First-principles data

When the band of the Hf-O stretch of OH bonded to Hf (mixed with the bend of OH bonded to Hf; the 3rd highest in wavenumber of 3 such; 2 modes per cell) at the reacting site before the step Hf-O-H* + SiH(NMe2)3 → Hf-O-SiH(NMe2)2* + HNMe2 (earlier: HfCl4 binds at O-H and loses Cl as HCl, then H2O replaces the grafted group's Cl with OH, releasing HCl (three times)) on (101)-oriented alpha-cristobalite SiO2 with 4.9 Q3 Si-OH surface sites per nm² (slab model with a cell area of 1.6 nm²) is calculated with rev-vdW-DF2 (remark: not checked against measurements), the infrared intensity per cell for polarization perpendicular to the surface is 6.2 km/mol.